B_Si close to the interface of the a-SiO2/a-InGaZnO4 heterostructure, model no. 2 (in the amorphous SiO2, 3.0 Å away from interface 1) was studied in HISS (remark: one site in one model; shallow levels aren't counted; includes a wider rearrangement of the stack), where its stable charge state q at EF = EV (amorphous InGaZnO4) equals 1 e and its stable charge state at the CBM of amorphous InGaZnO4 equals -1 e.